{"compound": "LiScPtSi", "space_group": "F-43m", "method": "WC", "directionally averaged hole effective mass (harmonic mean) [m0]": 0.367, "Hill-averaged shear modulus G_H [GPa]": 67.24, "aggregate Young's modulus Y (VRH) [GPa]": 172.3, "single-crystal elastic constant C11 [GPa]": 184.5, "single-crystal elastic constant C12 [GPa]": 104.8}
{"compound": "indium arsenate", "space_group": "Cmmm", "method": "PBEsol", "remark": "without LO-TO splitting", "highest phonon wavenumber at q = 0 (without LO–TO splitting) [cm-1]": 770}